r²SCAN run on CdCN2 (R-3m) finished: CBM effective mass = 0.69 m₀
r²SCAN run on rubidium copper sulfide (RbCu₃S₂) (#12) finished: CBM effective mass = 0.31 m₀
r²SCAN run on rubidium barium cobalt hydride (RbBaCoH₆) (#216) finished: CBM effective mass = 1.20 m₀
r²SCAN run on Cs₃B₃O₄(OH)₄·2H₂O (#36) finished: CBM effective mass = 0.53 m₀